Crystal  Symmetry  Theory  Bulk modulus [GPa]
GeSi<sub>2</sub>C<sub>2</sub>Sn  P3m1  DFT (LDA)  125